First-principles data

NaSnTa₂S₄ (space group R3̄m) | optB86b-vdW | volumetric mass density 6.78 g/cm3 | density of states at the Fermi level 0.21 per eV per atom
CsNaH₂ (space group P4/nmm) | r2SCAN+rVV10 | volumetric mass density 2.99 g/cm3 | E_hull (compound itself excluded from the hull) 3 meV/atom | cohesion energy 1.94 eV atom⁻¹
Mo₂B₃ (space group P6₃/mmc) | r²SCAN | volumetric mass density 7.27 g/cm3 | cohesion energy 6.14 eV atom⁻¹ | density of states at the Fermi level 0.456 per eV per atom
TlPb6S7 (space group R-3) | r²SCAN | volumetric mass density 7.44 g/cm3 | E_hull (compound itself excluded from the hull) 17 meV/atom | cohesion energy 3.43 eV atom⁻¹
HfSbI (space group Pmmn) | r2SCAN+D4 | volumetric mass density 7.21 g/cm3 | E_hull (compound itself excluded from the hull) 116 meV/atom | density of states at the Fermi level 0.13 per eV per atom
CsPdTe2 (space group Cmce) | r2SCAN+rVV10 | volumetric mass density 5.65 g/cm3 | E_hull (compound itself excluded from the hull) 36 meV/atom | cohesion energy 3.29 eV atom⁻¹
RhCuH₂ (space group R3̄m) | r²SCAN | volumetric mass density 8.91 g/cm3 | cohesion energy 3.47 eV atom⁻¹ | density of states at the Fermi level 0.281 per eV per atom
KTaSiS₅ (space group P1) | r2SCAN+rVV10 | volumetric mass density 3.63 g/cm3 | E_hull (compound itself excluded from the hull) -8 meV/atom | cohesion energy 4.81 eV atom⁻¹